Computed values

Within DFT-LDA, CsGa₆ in Pm3̄m is found to have a wavenumber of the lowest-lying optical phonon at the Brillouin zone centre (negative if imaginary) of 26.92 cm^-1.
Within SevenNet-l3i5 (machine-learned potential), Ta₇W in R3̄m is found to have a wavenumber of the lowest-lying optical phonon at the Brillouin zone centre (negative if imaginary) of 62.31 cm^-1.
Within HSE, Rh₅GaP in P4/mmm is found to have a wavenumber of the lowest-lying optical phonon at the Brillouin zone centre (negative if imaginary) of 104.5 cm^-1.
Within EAM (force field), Fe₂PtPdNi₄ in Pmm2 is found to have a wavenumber of the lowest-lying optical phonon at the Brillouin zone centre (negative if imaginary) of 104.0 cm^-1.